DFT results

[r2SCAN] HfPt (P21/m): mean bond length between the Pt site and its 9 nearest neighbours = 2.830 angstrom